Computed values

Within r2SCAN, Fe on Ti's site in Ti (space group P63/mmc) is found to have a magnetic moment of Fe of 2.91 μB, a relaxation volume of -5.1 Å³ and a shortest Fe-Ti distance of 2.83 Å.
Within PBEsol, the solute Fe on the (111) surface of Pt (space group Fm-3m) (unreconstructed, with the B step (close-packed, with a triangular microfacet), on the vicinal (332) surface with terraces 12.8 Å wide, one Fe per 8.3 Å of step, with Fe as an adatom on the terrace, in an hcp hollow) is found to have a magnetic moment of Fe of 3.3 μB.